amorphous SiO2, one CH4 molecule, at one cell's lowest site, centred 3.01 Å from the nearest atom of the undisturbed glass, closest contact H to O 2.68 Å by PBE0-D3(BJ) on r2SCAN+rVV10 geometries (remark: not checked against measurements; a learned potential made the glass) → binding energy of the dissolved species in the host (free gas as zero, negative if bound) -0.28 eV
amorphous InGaZnO4 of low density (5.53 g/cm³), O atom (neighbours Ga at 1.82 Å (which has 3 O), Zn at 1.91 Å (4 O), Zn at 1.91 Å (4 O); 3.28 Å from the defect) at an O vacancy (charge +1; the missing O was bonded to 1 Ga and 2 Zn; nearest metals Ga at 1.8 Å, Zn at 1.9 Å, Zn at 2.2 Å, Zn at 3.2 Å and Zn at 3.5 Å) by DFT-r2SCAN (remark: not checked against measurements; a learned potential made the glass; this form is never the stable one in HSE06) → one-third of the trace of the ¹⁷O hyperfine tensor -74.0 MHz, ¹⁷O hyperfine principal value (smallest in magnitude) -62.0 MHz, principal value of A(¹⁷O) with the second-largest magnitude -62.0 MHz, principal ¹⁷O HFCC (largest in magnitude) -99.0 MHz